Computed values

The (11-20) surface of CoPtNiSi3 [R3m] (7.4 Å film) was studied in rMS-RPBEl (remark: doubtful: the cells may differ in a second way, such as a distortion that only some of them made, so their differences needn't come from the stated change), where its near-Fermi-level density of states (DOS, window half-width ≈ 0.2 eV) equals 0.518 states/eV per atom.
A neutral yttrium-on-nickel antisite defect (Y_Ni) in monoclinic Y3Co7Ni2 [C2/m] (36-atom cell) was studied in EV93, where its near-Fermi-level density of states (DOS, window half-width ≈ 0.4 eV) equals 1.062 states/eV per atom, its spin polarization around the Fermi energy equals -55.53 %, its net μ_spin per cell equals 23.3 μ_B and its largest single-site spin moment (m_max) equals 1.414 μ_B.
Within DFT-HSE06, a neutral germanium-on-silicon antisite defect (Ge_Si) (site 2 of 2) in orthorhombic SnSi3C2Ge2 [Fmm2] (32-atom cell, from the pure elements) (remark: doubtful: it includes the strain energy of another functional's geometry) is found to have a formation energy of -0.04 eV.
A (101) thin film of Rh5Zn (about 10 Å thick ({331} on the underlying cubic axes), with Co for the outermost Rh) was studied in DFT-PBEsol, where its net magnetization equals 0.41 μB/atom.
Within HSE03, a ruthenium-on-niobium substitution (Ru_Nb) in tetragonal Nb4O5 [P42/nmc] (1 in 16) is found to have a near-Fermi-level density of states (DOS, window half-width ≈ 0.4 eV) of 0.170 states/eV per atom.
Within optPBE-vdW, hexagonal RbZnP (11-20) [P63/mmc] (10.1 Å film) is found to have a calculated VBM–CBM gap of 1.03 eV.
Within N12, the (100) surface of SrNi2Ga2 [I4/mmm] (12.4 Å film) (remark: doubtful: it includes the strain energy of another functional's geometry) is found to have a γ_surf of 1.07 J m-2.
La2Pt4InSi3 [P-4m2] was studied in DFT-r2SCAN, where its near-Fermi-level density of states (DOS, window half-width ≈ 0.4 eV) equals 0.488 states/eV per atom.